Simulation summary

| Compound | Symmetry | System | Functional | Remark | Result |
|---|---|---|---|---|---|
| YAl3N4 | Cm | Au on Al's site, an ordered alloy, on the 2a site with 4 N neighbours at a mean 1.96 Å, with the pure elements as reservoirs | HSE06 | not checked against measurements | formation energy with Fermi level in mid gap 5.45 eV; most stable charge with Fermi level in mid gap -2 e; formation energy with Fermi level at valence band top (charge +4) 4.13 eV; formation energy with Fermi level at valence band top (charge +3) 4.41 eV; formation energy with Fermi level at valence band top (charge -1) 7.60 eV; formation energy with Fermi level at valence band top (charge -2) 9.18 eV |
| cubic diamond (carbon) | - | Pt at a substitutional site (PtC), spin state with total moment 1 μB for defect charge +1 and 0 μB for defect charge 0 | r²SCAN | the spin is unsure; a lower electronic state was found; such values missed their lab check | relaxation energy (charge +1, from the geometry of charge 0) 0.31 eV; Huang Rhys factor (charge +1, from the geometry of charge 0) 15; effective phonon energy (charge +1, along the +1/0 configuration coordinate) 21 meV; relaxation energy (charge 0, from the geometry of charge +1) 0.31 eV; Huang Rhys factor (charge 0, from the geometry of charge +1) 11; effective phonon energy (charge 0, along the +1/0 configuration coordinate) 29 meV |
| β-Ga2O3 | C2/m | C on O's site next to Ge on Ga's site, in its lowest form at each charge | HSE06 | the supercell may bias an open shell's anisotropy; not checked against measurements | slope of the formation energy with tensile biaxial strain in the (001) plane (charge 0) -116 meV/%; slope of the formation energy with tensile strain under uniaxial stress along [100] (charge 0) -20 meV/% |
| near-interface Si dangling bond with three O back-bonds at SiO2/Si(001) | - | 3.1 Å into the amorphous SiO2 from interface 1, total charge 0, reaction: Si-H + H2O → Si-OH + H2 | HSE06 | one path at one site in one model; not checked against measurements | energy of the initial state relative to the neutral passivated site alone and H2O in the gas -0.29 eV; energy of the transition state relative to the neutral passivated site alone and H2O in the gas 1.47 eV; energy of the final state relative to the neutral passivated site alone and H2O in the gas -0.94 eV |
| water-solvated [Ru(C5H7O2)(OH)3(H2O)] complex | - | octahedral, triplet, ligand bound by 2 carbonyl O; ligand, in any protonation state: acetylacetonate | ωB97M-V/SMD//B3LYP-D4 with no outer waters | - | intrinsic atomic orbital charge on Ru 1.65 e; intrinsic atomic orbital charge on the acetylacetonate ligand -0.35 e; mean intrinsic atomic orbital charge per hydroxide ligand -0.50 e; intrinsic atomic orbital charge on the water ligand 0.20 e; intrinsic atomic orbital charge on the most positive H 0.444 e; spin population on Ru 1.60 |
| OH-terminated α-cristobalite SiO2(101) with 4.9 single Si-OH groups per nm² | - | band of the rock of CH3 bonded to Si (mixed with the antisymmetric Si-C stretch of CH3 bonded to Si; the 3rd highest in wavenumber of 3 such; 2 modes per cell) at the reacting site before the step O-SiMe3* + Sn(NMe2)4 → O-Sn(NMe2)3* + SiMe3(NMe2) (earlier: SiMe3(NMe2) binds at O-H and loses NMe2 as HNMe2), A_cell = 1.6 nm² | r2SCAN+rVV10 | not checked against measurements | infrared intensity (per cell, field normal to the surface) 0.5 km/mol |
| pristine wurtzite ZnO(10-10) | - | N atom (in C2H6N; bonded to 2 C, and to 2 Zn of the surface) of the adsorbed product of the step Zr(NMe2)4 → Zr(NMe2)3* + NMe2*, surface coverage 0.75 nm⁻² | r2SCAN on r2SCAN+rVV10 geometries | the product may have lower forms | Bader charge of N (ground state) -1.23 e; Bader charge of N (with the core hole, counting its charge) -1.18 e; adsorbate's gain of Bader electrons with the core hole (which overstates the charge transfer) 0.35 |
| a shorted capacitor of polar (Pca21) Hf0.5Zr0.5O2 (111) between Pt(111) electrodes | - | 6 cation planes thick, ordered alloy, fcc Pt strained to fit the film, abrupt single-domain model, polarization counted from cubic fluorite, with 1 O removed for each outermost cation at its top interface | LDA on r2SCAN+rVV10 geometries | not checked against measurements; an electrode reconstructed | difference between the polarities in the two interfaces' mean electron barrier (polarized up minus down) -0.28 eV; energy difference between the polarities (polarized up minus down) 0.70 J/m² |
| bare Ta(110) | - | N atom (in H3NSi3; bonded to 3 Si, and to 2 Ta of the surface) of reacted trisilylamine (split into H3NSi3 (on Ta) and 6 × H (on Ta)), coverage 0.81 per nm² | RPBE ΔSCF on r2SCAN+rVV10 geometries | its lab check passed, but had no case like this; other products may be lower | core-level N 1s binding energy (from the Fermi level, calibrated to one measured line) 397.87 eV |
| H2O adsorbed on Rh(111) precovered with 3.0 CH2CHCH2 per nm² | - | 1.01 nm² cell | rev-vdW-DF2 | this method missed its lab check on clean surfaces; it binds differently on the clean surface | change in adsorption energy from the clean surface (positive if weaker) 0.16 eV |
| sapphire (aluminum(III) oxide) | - | O vacancy defect neighboring substitutional N on the O site (VO–NO), total magnetization (μB): 1 for q = +2, 0 for q = +1, metastable minimum for q = +1 | DD-r2SCAN | - | transition level above valence band (+2/+1) 3.19 eV; transition level below conduction band (+2/+1) 6.96 eV |
| Al(CH3)2Cl adsorbed on Al-terminated Al3Ta(110) precovered with 8.6 CH3 per nm² | - | 1.4 nm² cell | r2SCAN+rVV10//rev-vdW-DF2 | the same calculation in rev-vdW-DF2 missed its lab check on clean surfaces; the layer has a lower arrangement that the search missed | adsorption energy (negative if bound) -0.62 eV |
| free-standing (001) slab of polar orthorhombic (Pca21) HfO2 with 2 cation layers | - | polar c axis, coverage of 2 H2O per 26 Å² on each face | r2SCAN+rVV10 | not checked against measurements; it may have no barrier to the lower form; only metastable | mean bond length in cation layer 1 (counted from the polarization's positive face) 2.124 Å; mean bond length in cation layer 2 (counted from the polarization's positive face) 2.185 Å |
| an O vacancy near the interface of amorphous SiO2 on monolayer MoS2 | - | 3.2 Å into the amorphous SiO2 from interface 1, total charge +1, reaction: Si-H-Si → Si-Si + H on a nearby anion | r2SCAN+rVV10 + harmonic transition-state theory | one path at one site in one model; the products have a lower arrangement; only H's modes are counted; no tunnelling; not checked against measurements | kinetic isotope effect on the reverse rate, hydrogen over deuterium (at 125 °C) 4.3; kinetic isotope effect on the reverse rate, hydrogen over deuterium (at 400 °C) 2.5 |
| tetragonal P42/nmc ZrO2 with Al substituting 12.5% of the cation sites and charge-compensating vacancies on 3.12% of the O sites | - | epitaxially strained to the (001) plane of the polar phase at +2% biaxial strain, in its own lowest-energy orientation, single Zr28Al4O62 SQS | r²SCAN | not checked against measurements; the tetragonal cell is distorted, and is tetragonal only on average | computed band gap (counting any defect levels) 4.22 eV |
| HfO2/SiO2 on Si0.75Ge0.25(001) pseudomorphically strained to Si | - | Ge atom (bonded to 3 Si at 2.40 to 2.48 Å; 2.0 Å from the defect's centre; 7.4 Å into the Si0.75Ge0.25 from the Si0.75Ge0.25/SiO2 interface at the channel's lower face) at a Si vacancy (charge -1; spin moment 1 μB; 7.3 Å into the Si0.75Ge0.25 from the Si0.75Ge0.25/SiO2 interface at the channel's upper face) in a stack | PBEsol ΔSCF on HSE06 geometries | atoms' shifts narrowly missed their lab check; one small model of the interface; the alloy is an ordered stand-in; the mean of any spin-split line | core-level Ge 2p binding-energy shift (relative to the mean line inside the Si0.75Ge0.25 without the defect) -0.85 eV |